Within r2SCAN+rVV10, K$_{2}$S$_{6}$Sc$_{2}$Sn [C2/m] is found to have a number of 3p electrons per potassium atom in filled states of 6.0, a K 3p-band center vs. VBM (occupied states) of -13.00 eV, a number of 3d electrons per scandium atom in filled states of 1.5, a number of 5s electrons per tin atom in filled states of 1.1, a Sn 5s-band center vs. VBM (occupied states) of -7.60 eV and a number of 5p electrons per tin atom in filled states of 2.0.
F$_{2}$MnSb [R$\bar{3}$m] was studied in r2SCAN+U+rVV10, where its number of 2p electrons per fluorine atom in filled states equals 5.7 and its mean energy of the filled fluorine 2p states measured from the Fermi level equals -7.06 eV.